Formula; Space group; Functional; Result
monoclinic neodymium yttrium iodide (NdYI6); C2; r2SCAN+rVV10; formation energy -1.62 eV per atom
Ce2CrIrP2O2; P-4m2; r²SCAN; "mean Bader charge (Ce) 2.02 e; mean Bader charge (Cr) 0.94 e; mean Bader charge (Ir) -0.73 e; mean Bader charge (P) -0.84 e; mean Bader charge (O) -1.29 e"